First-principles data

In experiments on Si3N4 (amorphous), the band gap is 5.0 eV (stoichiometric). PBE predicts that willemite-II silicon nitride has a calculated Eg of 4.12 eV.
r2SCAN predicts that Ta2W3VC6 (Cm) ((010)-plane biaxial strain: -3%) has a mean density of states in a window of roughly ±0.4 eV centred on EF of 0.491 states/eV per atom, a strain-induced change in total energy of 48.59 meV per atom and an average of the two in-plane principal stresses (tension taken as positive) of -25.34 GPa.
PBE predicts that V2HfMoS8 (Cmmm) has a cell volume per atom of 19.3 A^3/atom.
r2SCAN gives a sheet of ZrS2 an IP of 6.80 eV.
Measurements on WO2 (P21/c) find a density of 10.82 g/cm³ (δ, theoretical (X-ray) density) and a = 4.86, c = 2.77 Å (distorted rutile, rutile-type subcell of distorted structure, on the paper's own axes). PBEsol gives tungsten dioxide (P21/c) a ρ_calc of 12.12 g/cc, a mean nearest-neighbour distance of 2.022 angstrom, a cell length a of 4.786 angstrom, a cell parameter along the b axis of 4.504 angstrom, a lattice parameter c of 5.698 angstrom and a cell angle beta (conventional cell) of 105.6 °.
PBE predicts that AgTiS2 (R3m) (on the lattice of AgZrS2) has a mean nearest-neighbour distance of 2.607 angstrom and a ⟨d⟩ from the Ti site to its 6 NNs of 2.532 angstrom.
PBE+D3(BJ) gives ReSTe (P-6m2) a B0 of 51 GPa.
PBEsol predicts that In2AlN3 (Cmc21) ((100)-plane biaxial strain: +0.75%) has an effective mass of electrons of 0.10 m_e.
vdW-DF-cx predicts that W3MoS2Te6 (Pm) (at p = 1 GPa) has a mean density of states in a window of roughly ±0.4 eV centred on EF of 0.308 states/eV per atom.
PBEsol predicts that silica (P6522) (under uniaxial strain of +1.5% in the [0001] direction) has a ⟨ε⊥⟩ of -0.511 %.
PBEsol gives an atomically thin sheet of Cr3Se4 (+1% uniaxial strain along the shortest lattice vector) a net magnetic moment μ of 1.43 μB per atom.
MACE-MPA-0+D3(BJ) (machine-learned potential) predicts that Pb2HfTiO6 (P4mm) (under uniaxial strain of +0.5% in the [001] direction) has a strain-induced change in total energy of 0.103 meV per atom and a uniaxial normal stress (compression negative) of 0.474 GPa.
PBE+D3 predicts that trigonal tellurium (under uniaxial strain of +2% in the [11-20] direction) has a softest optical mode frequency at q = 0 (negative if unstable) of 77.74 cm-1.
PBE gives Hf3MoSi4 (Pm) a ⟨d⟩ from the Hf site to its 7 NNs of 2.738 angstrom.
r2SCAN predicts that cubic perovskite cesium cadmium fluoride ((001)-plane biaxial strain: -1%) has an effective mass of electrons of 0.42 m_e.
LDA (VWN) predicts that LaMnFe (Imma) has a net magnetic moment μ of 1.28 μB per atom.
r2SCAN predicts that La2TiGaO6 (P4/mmm) has a mean density of states in a window of roughly ±0.2 eV centred on EF of 0.268 states/eV per atom, a degree of spin polarisation around EF of 63.78 % and a highest spin magnetic moment among all atomic sites of 0.492 μ_B.
WC predicts that Sb2RuFeO6 (R3) has a calculated Eg of 0.00 eV.
Measurements on TiO2 (rutile, P42/mnm) find a formation enthalpy of -944 kJ/mol (298 K). PBE gives titanium dioxide (P6222) a ΔHf of -2.99 eV per atom.
PBE predicts that Hg2SnF6 (P-31m) has a ΔHf of -1.67 eV per atom.
PBEsol gives an atomically thin sheet of SnBi2Te4 an IP of 5.11 eV.
PET-OMAD-S+D3(BJ) (machine-learned potential) predicts that ordered In0.75Ga0.25Se (P3m1) ((0001)-plane biaxial strain: +2%) has a strain-induced change in total energy of 5.458 meV per atom and an average of the two in-plane principal stresses (tension taken as positive) of 1.600 GPa.
r2SCAN gives ZrNbC2 (R-3m) a cell volume per atom of 12.1 A^3/atom.
PBE gives ScInAl2N4 (I-4) (uniaxial ε_[001] = +2.4%, ε⊥ = 0) a calculated smallest direct gap of 2.756 eV.
rigid-ion Morse (force field) predicts that Mg4Zn3O7 (R-3m) (+0.75% uniaxial strain along [0001]) has a cell volume per atom of 9.4 A^3/atom.
MACE-MPA-0 (machine-learned potential) predicts that Ta3W2Al5 (P4/mmm) has a single-crystal elastic constant C11 of 364.5 GPa, a single-crystal elastic constant C12 of 160.1 GPa, a single-crystal elastic constant C13 of 148.7 GPa, a single-crystal elastic constant C33 of 247.1 GPa and a single-crystal elastic constant C44 of 85.44 GPa.
MACE-MPA-0 (machine-learned potential) gives Hf2Si3C5 (R3m) a cell volume per atom of 12.7 A^3/atom.
As measured, Nb2O5 (orthorhombic, Pbam) has a band gap of 3.5 eV. LDA gives B-niobium pentoxide a calculated smallest direct gap of 2.718 eV.
PBEsol predicts that TiMoH (Cm) (under uniaxial strain of -2% in the [001] direction) has a mean density of states in a window of roughly ±0.2 eV centred on EF of 0.719 states/eV per atom, a Fermi velocity averaged over the Fermi surface of 3.575 10⁵ m/s, a strain-induced change in total energy of 2.463 meV per atom and a uniaxial normal stress (compression negative) of -3.507 GPa.
PBEsol gives V3TaNb2C6 (P-6) (sheared by +2.4% between the [11-20] and [1-100] axes) a mean nearest-neighbour distance of 2.037 angstrom, a minimum first-shell coordination distance d_min of Ta of 2.223 angstrom and a longest Ta–neighbour distance in the first coordination sphere of 2.227 angstrom.
HSE06@PBE predicts that lithium hydrosulfide (Pmc21) has a calculated Eg of 4.59 eV.
PBEsol gives B1 magnesium selenide ((111)-plane biaxial strain: -1.2%) a static relative permittivity of 16.2.